First-principles data

rev-vdW-DF2 gives SiBr3Cl(ads) → SiBr3(ads) + Cl(ads) on hexagonal MoSi2(10-11) (Si termination) (remark: the surface itself rearranges) a dTS(Cl-Si), breaking bond of 2.38 Å, a magnitude of the TS imaginary frequency with the slab atoms held fixed of 95 cm^-1, a q_ads(TS), net Bader charge of -0.42 e and a ΔZPE‡ (forward) of -0.03 eV.